When a Nb(110) [Im-3m]/Mg4Ta2O9(0001) [P-3c1] junction, fit 2 is calculated with r²SCAN+rVV10, the minimum distance across the interface d_min is 2.26 Å and the potential step due to the interface dipole is 2.46 eV.

When a ScSi(010) [Cmcm]/CaO(100) [Fm-3m] junction is calculated with r²SCAN+rVV10, the minimum distance across the interface d_min is 2.38 Å and the potential step due to the interface dipole is 2.08 eV.

When a Zr2InN(0001) [P6_3/mmc]/ScAl3C3(0001) [P6_3/mmc] junction is calculated with r²SCAN+rVV10, the minimum distance across the interface d_min is 2.55 Å and the potential step due to the interface dipole is 2.00 eV.

We ran r²SCAN+rVV10 on a RbBr(100) [Fm-3m]/Si(111) [Fd-3m] junction, fit 2 and found that its minimum distance across the interface d_min is 2.44 Å.

When R-3m La2GeI2(0001) on Fd-3m Si(111) is calculated with r²SCAN+rVV10, the minimum distance across the interface d_min is 3.45 Å.

When a PaAs(100) [Fm-3m]/AlNbO4(001) [C2/m] junction is calculated with r²SCAN+rVV10, the minimum distance across the interface d_min is 2.24 Å and the potential step due to the interface dipole is -0.320 eV.

We ran r²SCAN+rVV10 on a ScAs(100) [Fm-3m]/MgAs4(101) [P4_12_12] junction and found that its minimum distance across the interface d_min is 2.46 Å and its potential step due to the interface dipole is -0.130 eV.

When an Al(111) [Fm-3m]/Y2Si2O7(010) [C2/m] junction, fit 3 is calculated with r²SCAN+rVV10, the minimum distance across the interface d_min is 1.81 Å and the potential step due to the interface dipole is 2.12 eV.